Computed values

formula  space group  case  theory  remark  result
surface dissociation step SiFI* + * → SiF* + I* on Co/Si-terminated CoSi2(110)  -  -  rev-vdW-DF2  this method missed its lab check  activation barrier from the adsorbed reactant 0.24 eV
V_O with 2 added H near the a-HfO2/a-SiO2 interface  -  distance from interface 1 into the amorphous HfO2: 5.5 Å  HISS  one site in one model; the passivant doesn't stay bonded at the defect; the same calculation in HSE06 missed its lab check  transition level above valence band of amorphous HfO2 (+4/+2) 3.46 eV
a-InGaZnO (In:Ga:Zn = 1:4:1)  -  O atom (bonded to 3 Ga; 2.46 Å from the defect) at an O vacancy holding one H (charge -1; as H on metal; the missing O was bonded to 1 In and 3 Ga; nearest metals Ga at 1.8 Å, Ga at 2.0 Å, In at 2.5 Å, Ga at 2.5 Å and Ga at 3.1 Å)  DFT (r2SCAN)  not checked against measurements; a learned potential made the glass; metals trap two of the electrons, and in HSE06 such forms are almost never as stable as charge +1; without the cell's charged background, about 0.2 eV higher per unit of positive charge; with the core hole its sign may differ  initial-state O 1s binding-energy shift (relative to its element's mean in the defect-free film) -0.13 eV; initial-state O 1s binding-energy shift (relative to the same atom without the defect) -0.03 eV
a-InGaZnO (In:Ga:Zn = 1:3:6)  -  Ga atom (bonded to 4 O; 3.92 Å from the defect) at an O vacancy (charge 0; the missing O was bonded to 4 Zn; nearest metals Zn at 1.6 Å, Zn at 1.8 Å, Zn at 1.8 Å, Zn at 2.9 Å and Zn at 3.1 Å)  LAK on r2SCAN geometries  such values missed their lab check; a learned potential made the glass; the sign means little, as η is near 1  quadrupole coupling C_Q of ⁷¹Ga -9.6 MHz
SiH(SiH3)2-SiH3 + HO2⁻ reaction in water (Si–Si bond oxidation, silicon cluster model)  -  1 extra explicit H2O, 1 M etchant, multistep oxidation  PBE0-D3(BJ)/SMD//B3LYP-D4  this method missed its lab check; with so few waters the barrier may be far off  Gibbs energy barrier at 25 °C (largest rise from the reactants or any minimum reached first) 35.0 kJ/mol; log10 of the Eyring rate per bond in s⁻¹ (25 °C, 1 mol/L of etchant) 6.7
a-InGaZnO (In:Ga:Zn = 4:1:1)  -  O atom (bonded to 2 In and 1 Ga; 3.11 Å from the defect) at interstitial H (charge -1; as a hydroxyl; nearest metals Zn at 2.4 Å, In at 2.7 Å, In at 3.1 Å, Ga at 3.1 Å and Ga at 3.2 Å)  DFT (r2SCAN)  such values missed their lab check; a learned potential made the glass; it may ionize in a larger cell; metals trap two of the electrons, and in HSE06 such forms are almost never as stable as charge +1; includes a lasting rearrangement of the glass  quadrupole coupling C_Q of ¹⁷O 5.10 MHz; field-gradient asymmetry η 0.15
gas-phase ligand exchange Ni(CH2CHCH2)Cp + SiH2I2 → NiCpI + SiH2ICH2CHCH2  -  -  PBE0-D3(BJ)//ωB97X-D3(BJ)  not checked against measurements; part of the path wasn't followed, so the barrier may be higher  transition-state enthalpy at 298 K (relative to the separated reactants, singlet path, step 1 of 2) 76.1 kJ/mol
Si3N4/Si(001)  -  Si atom (bonded to 4 N at 1.72 Å; 2.3 Å from the defect's centre; 1.0 Å into the amorphous Si3N4 from the interface) at interstitial H (charge 0; spin moment 1 μB; 0.3 Å into the Si from the interface) in a stack  PBEsol ΔSCF on HSE06 geometries  atoms' shifts narrowly missed their lab check; one small model of the interface; the mean of any spin-split line; the H stays a proton, with its electrons on the stack's own atoms; the frozen core made Si's shifts 12% too large in test molecules  core-level Si 2p binding-energy shift (relative to the same atom without the defect) 0.03 eV
polar orthorhombic (Pca21) ZrO2 with Ge on 6.25% of the cation sites and Ti on 6.25% of the cation sites  -  stress-free, one quasi-random Zr28Ge2Ti2O64 cell  DFT (LDA)  not checked against measurements; uncertain, as one strain is very soft  Hill bulk modulus 192 GPa; Hill shear modulus 93 GPa
ferroelectric t-PbTiO3(001) (P4mm) between (001)-oriented platinum plates with no voltage across them  -  N = 17 cation planes, TiO2-terminated, fcc Pt with the film's in-plane lattice constant, sharp-interface single-domain model, Al on all terminal cation sites of the top interface, upward polarization, plane numbering starting at the bottom interface  r2SCAN+rVV10  not checked against measurements  out-of-plane polar cation-anion offset in cation plane 1 0.24 Å; out-of-plane polar cation-anion offset in cation plane 2 0.36 Å; out-of-plane polar cation-anion offset in cation plane 3 0.29 Å; out-of-plane polar cation-anion offset in cation plane 4 0.38 Å; out-of-plane polar cation-anion offset in cation plane 5 0.29 Å; out-of-plane polar cation-anion offset in cation plane 6 0.38 Å
TiBaO3  P4mm  mode I cleavage on (001), tetragonal perovskite, cut across a 1.97 Å interlayer spacing, O outermost on one fracture surface and Ba on the other  DFT (r2SCAN)  in r2SCAN the structure is unstable, or nearly so, even before it's strained; on a k-mesh that may miss the band edges  theoretical band gap (at a rigid opening of 0.15 Å) 2.03 eV; theoretical band gap (at a rigid opening of 0.3 Å) 1.81 eV; theoretical band gap (at a rigid opening of 0.45 Å) 1.58 eV; theoretical band gap (at a rigid opening of 0.6 Å) 1.35 eV; theoretical band gap (at a rigid opening of 0.8 Å) 1.03 eV; theoretical band gap (at a rigid opening of 1.05 Å) 0.62 eV
freestanding (001)-oriented monoclinic ZrO2 (P21/c) thin film with a thickness of 6 cation layers  -  2×1, no adsorbates, 1 Ta_Zr + 1 N_O / 54 Å², dopants mid-film  one-shot HSE06 on r2SCAN+rVV10 orbitals and geometries  not checked against measurements  solution energy (taking up monoclinic TaON and giving off monoclinic ZrO2) 0.575 eV per Ta
hydroxylated anatase TiO2(001), with 4.7 terminal OH per nm²  -  surface Ti atom (bonded to 6 O; 1.5 Å below the adsorbate-free surface's top heavy atom) beside intact adsorbed trisilylamine, coverage 0.78 per nm²  r2SCAN ΔSCF on r2SCAN+rVV10 geometries  its lab check passed, but had no case like this; the real surface's full reconstruction is left out; less sure for a transition metal in a compound  initial-state part of the Ti 2p3/2 shift (relative to the substrate's own line) -0.33 eV
hydroxylated wurtzite ZnO(0001), with 5.6 bridging OH per nm²  -  O atom (bonded to C; accepting an H bond from O) of intact adsorbed acetylacetone (enol), coverage 0.92 per nm²  PBEsol ΔSCF on r2SCAN+rVV10 geometries  the slab has an unscreened polarization field; the slab's own field lowers the top's lines by roughly 0.2 eV against the substrate's; at best metastable, as a reacted form is lower; a bond of the surface opens  core-level O 1s binding energy (from the vacuum level of the adsorbate-free surface, calibrated to one measured line) 534.70 eV; core-level O 1s binding-energy shift (relative to the substrate's own line) 1.18 eV
diffusion of Al along the (11-22)[1-100] symmetric tilt GB in hcp Ru  -  -  RPBE  the same calculation in r2SCAN missed its lab check  activation energy including any defect formation (along [1-100]) 3.83 eV; activation energy including any defect formation (along [11-2-3]) 3.35 eV; activation energy in the easiest direction minus the bulk's -1.08 eV; activation energy in the easiest direction minus the bulk's, plus the segregation energy -1.38 eV
clean TiN(100)  -  Ti atom (bonded to 4 F, and to N of the surface) of intact adsorbed TiF4, surface concentration Γ = 0.86 nm⁻²  r2SCAN on r2SCAN+rVV10 geometries  -  Bader charge of Ti (ground state) 2.06 e; Bader charge of Ti (with the core hole, counting its charge) 1.71 e; adsorbate's gain of Bader electrons with the core hole (which overstates the charge transfer) 1.28
Al(N(CH3)2)2(acac) adsorbed on Al-terminated NiAl(100)  -  acac: acetylacetonate  optB88-vdW//rev-vdW-DF2  the same calculation in rev-vdW-DF2 missed its lab check  adsorption energy (negative if bound) -4.27 eV; formation energy (against Al(s), CH4(g), H2O(g), NH3(g) and H2(g)) 2.06 eV
bulk Si (Fd-3m) containing Ti_Si defects at a site fraction of 0.781% (3.9×10²⁰ cm⁻³)  -  without spin-orbit coupling, periodic arrangement of neutral dopant atoms, undoped bulk r2SCAN cell dimensions  HSE06 on r2SCAN geometries  this method missed its lab check  theoretical change in the band gap on doping (between the host-like band edges) 0.015 eV
reduced-density amorphous InGaZnO4 (ρ = 5.24 g cm⁻³)  -  Ga atom (with a share of the trapped electrons; neighbours O at 1.90, 1.91 and 1.96 Å; nearest metal Zn at 2.47 Å; 1.47 Å from the defect) at an O vacancy holding one H (charge -1; as H on metal; the missing O was bonded to 1 In, 1 Ga and 1 Zn; nearest metals Ga at 1.5 Å, Zn at 1.7 Å, In at 2.3 Å, Zn at 3.0 Å and Zn at 3.3 Å)  DFT (r2SCAN)  a learned potential made the glass; it may ionize in a larger cell; metals trap two of the electrons, and in HSE06 such forms are almost never as stable as charge +1  gain of s electrons in the atom's sphere (relative to the same atom without the defect) 0.13
glassy In2O3  -  In atom (bonded to 6 O; to 7 O without the defect; 2.32 Å from the defect) at an O vacancy (charge +2; the missing O was bonded to 4 In; nearest metals In at 2.1 Å, In at 2.3 Å, In at 2.6 Å, In at 2.7 Å and In at 3.3 Å)  DFT (r2SCAN)  not checked against measurements; a learned potential made the glass; without the cell's charged background, about 0.2 eV higher per unit of positive charge; with the core hole its sign may differ  initial-state In 1s binding-energy shift (relative to its element's mean in the defect-free film) -0.10 eV; initial-state In 1s binding-energy shift (relative to the same atom without the defect) 0.15 eV
AlH3 adsorbed on Al-terminated Al3Ta(110) precovered with 17.9 Ta per nm²  -  1.4 nm² cell  RPBE//rev-vdW-DF2  the same calculation in rev-vdW-DF2 missed its lab check on clean surfaces; an adsorbed state may be short-lived  adsorption energy (negative if bound) -3.40 eV; change in adsorption energy from the clean surface (positive if weaker) -1.63 eV
oxygen vacancy in amorphous Ga–Zn–O (Ga:Zn = 2:1)  -  simulation cell of 168 atoms, sample ID 2  HISS + transition-state theory with r2SCAN prefactors  a learned potential made the glass; not checked against measurements  log10 of the defect's diffusivity in cm²/s (charge +2, at 100 °C) -26.4; log10 of the defect's diffusivity in cm²/s (charge +2, at 200 °C) -20.9
low-cristobalite SiO2(101) (single-silanol coverage: 4.9 nm⁻²)  -  band of the symmetric Si-C stretch of CH3 bonded to Si (mixed with the symmetric Si-O stretch of O bonded to two Si; one mode per cell) at the reacting site before the step O-SiMe3* + AlMe3 → O-AlMe2* + SiMe4 (earlier: SiMe3(NMe2) binds at O-H and loses NMe2 as HNMe2), in-plane cell area of 1.6 nm²  rev-vdW-DF2  not checked against measurements; less sure, as it couples to atoms that were held  infrared intensity (per cell, field normal to the surface) 4.5 km/mol
As2Se3 with an amorphous structure  -  reaction As-Se + HF → As-F + H-Se of one molecule with one As-Se bond, pre-reaction complex at one 2.41 Å bond chosen for a low-energy transition state, attacked As bonded to 3 Se, leaving Se bonded to 2 As, As–Se–As angle 89°  r2SCAN+rVV10  a learned potential made the glass  distance from the attacked As to the leaving Se 2.40 Å; distance from the attacked As to the molecule's F 3.09 Å; distance from the molecule's F to the transferred H 0.96 Å; distance from the leaving Se to the transferred H 3.28 Å
hydroxylated m-HfO2(-111) slab with 2.3 singly coordinated and 2.3 bridge-bonded OH groups per nm² of surface  -  C atom (bonded to O and 2 C; one of 2 alike) of intact adsorbed 2,2,6,6-tetramethyl-3,5-heptanedione (enol), surface concentration Γ = 0.57 nm⁻²  HSE06 ΔSCF on r2SCAN+rVV10 geometries  its lab check passed, but had no case like this; at best metastable, as a reacted form is lower; less sure, as electrons probably drifted into a level that the hole pulls down  core-level C 1s binding energy (from the vacuum level of the adsorbate-free surface, calibrated to one measured line) 292.66 eV
Cl/Si(100)-(2×1) (two Cl per dimer, one on each atom)  -  recoil ejection of SiCl from the surface, 0 K, 1.18 nm² cell, one trajectory: SiCl kicked as a whole with 9.442 eV, 25° from the outward normal at random open azimuth, Si 1.94 Å below the topmost atom, 3 Si-Si bonds to the surface  r2SCAN molecular dynamics  -  kinetic energy of the SiCl along the normal (at 11.48 fs) 6.68 eV; kinetic energy of the SiCl along the normal (at 24.11 fs) 4.49 eV; kinetic energy of the SiCl along the normal (at 39.02 fs) 2.58 eV; kinetic energy of the SiCl along the normal (at 58.67 fs) 1.71 eV; kinetic energy of the SiCl along the normal (at 83.4 fs) 1.12 eV; kinetic energy of the SiCl along the normal (at 111.89 fs) 0.87 eV
aqueous conversion of [Mo(C4H4O6)(H2O)3]⁺ (octahedral, quartet, ligand bound by 1 alcohol OH and 2 carboxyl O, protonated at alcohol O and coordinated alcohol O) to [Mo(C4H4O6)(H2O)4]⁺ (octahedral, quartet, ligand bound by 1 alcohol O and 1 carboxyl O, protonated at alcohol O and carboxyl O)  -  balanced by liquid water; ligand, in any protonation state: L-tartrate  ωB97M-V/SMD//B3LYP-D4 with 12 explicit outer waters and a learned potential's vibrations  not checked against measurements; unsure by about 10 kJ/mol  standard Gibbs energy change at 25 °C 8.0 kJ/mol
AlN  P63mc  ordered alloy with C on 1 of 8 N sites, wurtzite structure, neutral Al8N7C cell of symmetry Cm, in tension along [0001], other stresses relaxed  DFT (r2SCAN)  not checked against measurements; the structure may change to another form before the highest stress; the cell distorts with no load, and only one orientation of that was followed; earlier instabilities weren't tested; the guest probably rearranges at a first, lower peak  ideal tensile strength (a later, higher peak of the true stress) 40.2 GPa
reaction Ti(C6H6)* → Ti(cyclo[CCHCHCHCHCH])* + H* on Si/Ti-terminated Ti5Si3(0001)  -  -  r2SCAN+rVV10//rev-vdW-DF2  the same calculation in rev-vdW-DF2 missed its lab check; run without spin, with rev-vdW-DF2's change with spin added; the program warned about an electronic state  activation barrier from the adsorbed reactant 0.82 eV
Al3Ru2  I4/mmm  unsupported Ø 0.44 nm nanowire with [110] axial orientation, made, Al3Ru2 per period, 5 atoms in total  DFT (r2SCAN)  -  share of the bulk's bonds lost in the ideal cut (bonds of up to 3.18 Å) 60 %; share of undercoordinated atoms in the ideal cut 100 %
NiCl2 (10-14) surface  -  reaction Ni(CH3COO)2* → Ni vacancy + Ni(CH3COO)2(g) at a top Ni atom (originally bonded to 5 Cl), surface area of 1.44 nm² per cell  r2SCAN+rVV10  not checked against measurements; a structure isn't fully relaxed; another spin state is close in energy  desorption energy of the etch product 3.15 eV
the reaction ScCp3(g) + 3 Al(CH3)3(g) → Al3Sc(s) + 24/5 CpH(g) + 33/5 H2(g)  -  -  CCSD(T) with measured sublimation enthalpies and rev-vdW-DF2's formation energy of the solid  -  reaction enthalpy at 298 K 6.09 eV